First-principles data

LiB₄Ge (Pmmm), In atom occupying a Li lattice site (In_{Li}), 1 in 4 by PET-OMat-S (machine-learned potential) -> substitutional energy 1.9 eV
Ca₂Au₂Pb(100) slab (P4/mbm), 7.9 Å film by PBEsol (remark: doubtful) -> electronic DOS in a window of about ±0.2 eV centered on the Fermi energy 0.594 states/eV per atom
RuCuAl₄(112̄0) slab (R3̄m), 4.1 Å film by vdW-DF2 -> electronic DOS in a window of about ±0.2 eV centered on the Fermi energy 0.718 states/eV per atom
SiC(101̄0) slab (P6₃/mmc), 7.4 Å film by PBE (remark: doubtful: it includes the strain energy of another functional's geometry) -> γ_surf 3.0 J/m²; vs measured: SiC (hexagonal, P63mc): mean surface energy 3 J/m²
Al₃BN₄, two-dimensional structure by PBEsol -> ionization energy 5.4 eV
Pb₃C₂Ge(112̄0) slab (P3m1), 8.0 Å film by PBE -> ionization energy 4.2 eV
W3MoSi8 (Pmmm), Al substituting for Si (next to 1 Mo, 5 Si and 4 W), 1 in 16 by PBE -> lattice parameter a 3.227 angstrom, unit cell dimension b 6.463 angstrom, cell length c 7.925 angstrom, ⟨dNN⟩ (dopant site, 10-fold coordination) 2.651 angstrom, per-atom volume change ΔV/V0 0.634 %
Nb₂GaC(101̄0) slab (P6₃/mmc), 8.0 Å film by LDA -> theoretical energy band gap 0.0 eV